Calculated properties

r²SCAN+rVV10 run on free-standing (101) slab of polar orthorhombic (Pca21) HfO2 with 4 cation layers, without surface passivation, polar axis along [001] (remark: the same calculation in HSE06 missed its lab check; the k-mesh can miss a band edge) finished: ionisation energy (from the bulk band edge, polarization's positive face) = 5.93 eV, ionisation energy (from the bulk band edge, polarization's negative face) = 7.07 eV
HSE06 on r²SCAN+rVV10 geometries run on free-standing (001) slab of polar orthorhombic (Pca21) Hf0.5Zr0.5O2 with 8 cation layers, P along c, Hf and Zr ordered on alternate planes, F⁻ adsorption on the positive side and F-for-O substitution on the negative side, 1 of each per 26 Å² (remark: not checked against measurements; the k-mesh can miss a band edge) finished: ionisation energy (polarization's positive face) = 7.41 eV, ionisation energy (polarization's negative face) = 8.10 eV, electron affinity (polarization's positive face) = 2.27 eV, electron affinity (polarization's negative face) = 2.96 eV, computed band gap (counting any surface states) = 5.14 eV